DFT results

According to r2SCAN-L, a neutral vacancy on the Ag sublattice (VAg) in AlAgYCa (F-43m) (32-atom cell) has a density of states within about 0.4 eV of the Fermi level of 0.594 states/eV per atom.
According to hybrid DFT (HSE06), an Y atom occupying a La lattice site (YLa) (next to 8 Ag and 6 La) in Ag$_{3}$La$_{5}$ (P4/mmm) (1 in 20) has a density of states within about 0.4 eV of the Fermi level of 0.959 states/eV per atom.
According to DFT-PBEsol, a neutral vacancy on the Ni sublattice (VNi) (next to 2 Fe, 8 Ni and 2 Pt) in Ni$_{12}$Pt$_{2}$FeMn (P4/mmm) (32-atom cell) has a density of states within about 0.4 eV of the Fermi level of 1.327 states/eV per atom, a net spin moment of the cell of 27.8 μB and a largest spin moment on one atom of 3.237 μB.
According to r2SCAN+SOC, Nb$_{4}$TaC$_{5}$ (R-3m) has a density of states within about 0.4 eV of the Fermi level of 0.345 states/eV per atom.
At the DFT (r2SCAN) level, a neutral Hg vacancy in Pd5HgSe (P4/mmm) (28-atom cell) shows a density of states within about 0.4 eV of the Fermi level of 0.436 states/eV per atom.
At the DFT-PBEsol level, a Ge atom occupying an Al lattice site (GeAl) in AlZnMg$_{6}$ (P-6m2) (1 in 6) shows a density of states within about 0.4 eV of the Fermi level of 0.379 states/eV per atom.
According to hybrid DFT (HSE06), a Cu atom occupying a Zn lattice site (CuZn) (next to 1 Ca, 1 Pd and 12 Zn) in Zn$_{11}$PdCa (P-1) (1 in 22) has a density of states within about 0.4 eV of the Fermi level of 0.290 states/eV per atom.
At the r2SCAN+rVV10 level, CoIr$_{2}$Sc (C2/m) shows a density of states within about 0.4 eV of the Fermi level of 0.920 states/eV per atom, a spin polarisation near the Fermi level of -7.99 % and a largest spin moment on one atom of 1.986 μB.
According to HSE12, neutral interstitial Ti ($\mathrm{Ti_{i}}$) in Ga$_{3}$Ti$_{10}$As$_{3}$ (P-62m) (48-atom cell) has a density of states within about 0.4 eV of the Fermi level of 0.399 states/eV per atom.
At the DFT (r2SCAN) level, YCrPt6 (P4/mmm) shows a density of states within about 0.4 eV of the Fermi level of 0.937 states/eV per atom, a spin polarisation near the Fermi level of 35.37 % and a largest spin moment on one atom of 3.296 μB.
According to hybrid DFT (HSE06), a neutral Sn vacancy (next to 6 Au) in AuCuSn2 (P-3m1) (36-atom cell) has a density of states within about 0.4 eV of the Fermi level of 0.315 states/eV per atom.
According to hybrid DFT (HSE06), AgSn2 (I4/mmm) has a density of states within about 0.4 eV of the Fermi level of 0.349 states/eV per atom.
According to rev-vdW-DF2, a neutral Mo vacancy (next to 2 S and 4 Se) in NbMo3S3Se5 (Cm) (24-atom cell) has a density of states within about 0.4 eV of the Fermi level of 0.504 states/eV per atom.
According to hybrid DFT (HSE06), Ru5Co (R32) has a density of states within about 0.4 eV of the Fermi level of 0.742 states/eV per atom.
At the TM level, Ta2TiSi2C5 (P3m1) shows a density of states within about 0.4 eV of the Fermi level of 0.334 states/eV per atom.
According to revTPSS, In substituting for Ge in CaRh2GeP (I4mm) (20% In) has a density of states within about 0.4 eV of the Fermi level of 0.461 states/eV per atom.